According to PET-MAD-S 1.6 (machine-learned potential), trigonal InBPSb (#156) has an elastic stiffness constant C44 of 28.21 GPa, a Poisson's ratio νH in the Hill approximation of 0.267, a Vickers hardness HV from an empirical formula of 6.361 GPa, a polycrystalline longitudinal sound velocity of 4.994 km s⁻¹, a shear sound speed (polycrystalline) of 2.815 km s⁻¹ and an elastic Debye temperature θD of 334.1 K.
At the PET-OMat-S (machine-learned potential) level, rhombohedral In2PSb (#166) shows an elastic stiffness constant C44 of 22.89 GPa, a Poisson's ratio νH in the Hill approximation of 0.335, a polycrystalline longitudinal sound velocity of 3.441 km s⁻¹, a shear sound speed (polycrystalline) of 1.716 km s⁻¹ and an elastic Debye temperature θD of 195.7 K.
At the LDA level, cubic RuMoSi (#216) shows an elastic stiffness constant C44 of 102.5 GPa, a Poisson's ratio νH in the Hill approximation of 0.344, a polycrystalline longitudinal sound velocity of 6.600 km s⁻¹, a shear sound speed (polycrystalline) of 3.214 km s⁻¹ and an elastic Debye temperature θD of 430.4 K.
At the MACE-MPA-0 (machine-learned potential) level, trigonal InScN2 (#156) shows an elastic stiffness constant C44 of 42.95 GPa, a Poisson's ratio νH in the Hill approximation of 0.322, a polycrystalline longitudinal sound velocity of 5.760 km s⁻¹, a shear sound speed (polycrystalline) of 2.953 km s⁻¹ and an elastic Debye temperature θD of 397.2 K.
According to PET-OMat-S (machine-learned potential), Zr3CN2 (I4/mmm) has an elastic stiffness constant C44 of 130.9 GPa, a Poisson's ratio νH in the Hill approximation of 0.235, a polycrystalline longitudinal sound velocity of 7.871 km s⁻¹, a shear sound speed (polycrystalline) of 4.633 km s⁻¹ and an elastic Debye temperature θD of 659.6 K.
At the PET-OMAD-S (machine-learned potential) level, LiYSe2 (R-3m) shows an elastic stiffness constant C44 of 21.32 GPa, a Poisson's ratio νH in the Hill approximation of 0.237, a polycrystalline longitudinal sound velocity of 4.083 km s⁻¹, a shear sound speed (polycrystalline) of 2.397 km s⁻¹ and an elastic Debye temperature θD of 281.4 K.
According to PBEsol, tetragonal VTiSi2 (#123) has an elastic stiffness constant C44 of 2.51 GPa, a directionally averaged bare plasma frequency of 3.515 eV, an intraband plasma energy for polarisation parallel to the basal plane of 3.385 eV, a Drude ħω_p (c-axis component) of 3.762 eV, a directionally averaged resistivity–mean free path product of 12.24 10⁻¹⁶ Ω m² and a (ρλ)_ab of 12.91 10⁻¹⁶ Ω m².
According to PBEsol, SrH2 (Fm-3m) has an elastic stiffness constant C44 of 25.64 GPa, a Poisson's ratio νH in the Hill approximation of 0.225, a polycrystalline longitudinal sound velocity of 4.862 km s⁻¹, a shear sound speed (polycrystalline) of 2.895 km s⁻¹ and an elastic Debye temperature θD of 376.7 K.